Calculations on a Ga dopant on a Fe site (Ga_Fe) in orthorhombic FeTe in Cmme, No. 67 (1-in-16 doping, with -2.4% equibiaxial strain parallel to (001)) with rev-vdW-DF2 yield a lattice parameter along the a axis of 5.061 angstrom, a lattice parameter b of 5.235 angstrom, a c lattice constant of 6.476 angstrom, a mean dopant–neighbour distance over the 8 closest atoms of 2.598 angstrom and a relative change in volume per atom of 1.012 %.

With DFT-PBEsol, we obtain for triclinic SnSiGe2O8 in P-1, No. 2 a mass per unit volume of 6.015 g/cm³, an avg. NN distance r_NN of 1.845 angstrom, a lattice parameter along the a axis of 4.475 angstrom, a lattice parameter b of 5.305 angstrom, a c lattice constant of 5.305 angstrom and an average bond length from Si to its 6 closest atoms of 1.819 angstrom.

Calculations on the cubic Ti2MoAl(110) surface in Fm-3m, No. 225 (6.7 Å thick) with DFT-PBE yield a mean density of states in a window of roughly ±0.2 eV centred on E_F of 1.114 states/eV per atom.

With optB88-vdW, we obtain for a sheet of WReSe4 in Cm (2 layers) a mean density of states in a window of roughly ±0.2 eV centred on E_F of 0.400 states/eV per atom.

With DFT-PBE, we obtain for rock-salt HfN in Fm-3m, No. 225 a mean density of states in a window of roughly ±0.2 eV centred on E_F of 0.301 states/eV per atom and a mean Fermi velocity ⟨v_F⟩ of 10.93 10⁵ m/s.

With r²SCAN+rVV10, we obtain for Sb substituting for S (site 6 of 8) in W2MoVS8 in P3m1 (12.5% Sb) a mean density of states in a window of roughly ±0.4 eV centred on E_F of 0.217 states/eV per atom, an electron spin polarization in an energy window around E_F of -21.63 %, a net spin magnetic moment per cell of 0.921 Bohr magnetons and a largest atomic spin magnetic moment of 0.945 Bohr magnetons.

Calculations on the orthorhombic CoNiSi4(100) surface in Pmmn, No. 59 (3.8 Å thick) with DFT (LDA) yield a mean density of states in a window of roughly ±0.2 eV centred on E_F of 0.439 states/eV per atom.

Calculations on the orthorhombic SnSi5(010) surface in Imm2, No. 44 (H-terminated 11.9 Å slab) with DFT (LDA) yield an IP of 4.4 eV.